Simulation summary

compound, space group, functional, reflectance trough wavelength [nm], R_min at the reflectivity dip [%]
YZr2Ga, "Cmcm, orthorhombic", r²SCAN, 520, 45
Ga3Bi2, "R-3c, rhombohedral", r2SCAN+rVV10, 690, 65